Q: What does WC give for GeSi2C2Sn (space group P3m1)?
A: The average DOS within approximately ±0.2 eV of the Fermi level is 0.142 states/eV per atom.

Task: estimate the PBEsol result for AlF3 (space group Pm-3m) (-1% biaxial strain in the (001) plane).
Answer: strain energy 2.899 meV/atom and average of the two in-plane principal stresses (tension taken as positive) -3.638 GPa

Task: estimate the AM05 result for delta-yttrium dihydride (space group Fm-3m).
Answer: minimum optical phonon frequency ω_min at the Γ point (imaginary modes negative) 937.9 cm⁻¹

Task: estimate the LDA result for 4H-copper (under uniaxial strain of +1.5% in the [11-20] direction, other dimensions fixed) (remark: without LO-TO splitting).
Answer: highest phonon wavenumber at q = 0 (without LO–TO splitting) 269 cm⁻¹